First-principles data

rhombohedral lanthanum aluminium oxide, substitutional nitrogen on the oxygen site (N_O), net spin 1 μB at charge +4 and 0 μB at charge +3
functional: HSE06
remark: it has rearranged away from the named sites; such values missed their lab check
effective phonon energy (charge +4, along the +4/+3 configuration coordinate): 31 meV
relaxation energy (charge +3, from the geometry of charge +4): 1.59 eV
Huang Rhys factor (charge +3, from the geometry of charge +4): 38
effective phonon energy (charge +3, along the +4/+3 configuration coordinate): 37 meV
emission width at 0 K (electron capture at charge +4): 0.62 eV

m-zirconium(IV) oxide, substitutional silver on the zirconium site (Ag_Zr), net spin 1 μB at charge +2 and 0 μB at charge +1, in a metastable form at charge +1
functional: HSE06
remark: the same atoms are lower as another defect; such values missed their lab check
effective phonon energy (charge +2, along the +2/+1 configuration coordinate): 34 meV
relaxation energy (charge +1, from the geometry of charge +2): 1.15 eV
Huang Rhys factor (charge +1, from the geometry of charge +2): 26
effective phonon energy (charge +1, along the +2/+1 configuration coordinate): 38 meV
emission width at 0 K (electron capture at charge +2): 0.55 eV

InGaZnO4 (space group P2/m), interstitial O next to interstitial O, with its cations ordered, net spin 1 μB at charge +1 and 0 μB at charge 0
functional: HSE06
remark: one charge is never the lowest (negative U); the pair isn't bound at some charges; one vibration describes it poorly; such values missed their lab check
effective phonon energy (charge +1, along the +1/0 configuration coordinate): 21 meV
Huang Rhys factor (charge 0, from the geometry of charge +1): 48
effective phonon energy (charge 0, along the +1/0 configuration coordinate): 34 meV
emission width at 0 K (electron capture at charge +1): 0.41 eV

antiferrodistortive strontium titanium trioxide, missing strontium atom (v_Sr), net spin 1 μB at charge -1 and 0 μB at charge -2
functional: HISS
remark: one charge is never the lowest (negative U); depends on the cell's size; may include a distortion of the host itself; such values missed their lab check
effective phonon energy (charge -1, along the -1/-2 configuration coordinate): 28 meV
relaxation energy (charge -2, from the geometry of charge -1): 1.59 eV
Huang Rhys factor (charge -2, from the geometry of charge -1): 49
effective phonon energy (charge -2, along the -1/-2 configuration coordinate): 28 meV
emission width at 0 K (electron capture at charge -1): 0.56 eV